DFT results

With r2SCAN+rVV10, we obtain for rhombohedral GeSi$_{11}$C$_2$ in No. 160 (uniaxially strained by -1.6% along [0001]) an atomic volume of 17.2 A^3/atom.

With DFT-LDA, we obtain for trigonal PtSeTe in No. 164 a near-Fermi-level density of states (DOS, window half-width ≈ 0.2 eV) of 0.424 states/eV per atom.

Calculations on tetragonal HfPdNi$_2$Ge$_2$ in No. 99 (+3% biaxial strain in (001), no Poisson relaxation) with vdW-DF2 yield a calculated band-gap energy of 0.00 eV.

With optB88-vdW, we obtain for monoclinic NbV$_5$ in No. 12 a near-Fermi-level density of states (DOS, window half-width ≈ 0.4 eV) of 1.615 states/eV per atom.

With DFT-LDA, we obtain for tetragonal GaAl$_3$Sb$_4$ in No. 115 an atomic volume of 28.2 A^3/atom.

Calculations on InGa5P6 in P31m with r²SCAN yield a softest optical mode frequency at q = 0 (negative if unstable) of 74.74 cm⁻¹, a κ$_l$,avg (300 K) of 57.71 W/m-K, a phonon thermal conductivity κ$_{ph}$ in the plane normal to c at room temperature of 57.94 W/m-K, a c-axis lattice thermal conductivity at room temperature of 57.26 W/m-K and an average lattice thermal conductivity of the isotopically pure crystal at room temperature of 60.22 W/m-K.

With MS-B86bl, we obtain for cubic ScCo$_4$Zn in No. 216 a near-Fermi-level density of states (DOS, window half-width ≈ 0.2 eV) of 1.056 states/eV per atom, a spin polarization near the Fermi level of -66.51 % and a max. atomic spin moment m$_s$ of 1.526 μB.

Calculations on cubic HfAuIn in No. 216 (+2% biaxial strain in (001), no Poisson relaxation) with r²SCAN yield a calculated smallest valence-to-conduction band gap at the same k-point of 0.950 eV.

With r²SCAN, we obtain for Ac2PH2Br in P-3m1 a calculated band-gap energy of 1.96 eV.

With r²SCAN, we obtain for Mg3Y6Cu2Ni in Cmmm (+1% biaxial strain in the (010) plane) a softest optical mode frequency at q = 0 (negative if unstable) of 59.10 cm⁻¹.

Experimentally, La2O3 (α) has a formation enthalpy of -1793.3 kJ/mol (298 K). With GGA-PBEsol, we obtain for rhombohedral La$_2$O$_3$ in No. 148 a heat of formation of -3.37 eV atom⁻¹.

With PET-OMAD-S (machine-learned potential), we obtain for CsK2ScP2O8 in P-3m1 (+2.4% uniaxial strain along [11-20], other dimensions held) a strain-induced change in total energy of 4.122 meV per atom and a tension-positive uniaxial stress of 3.630 GPa.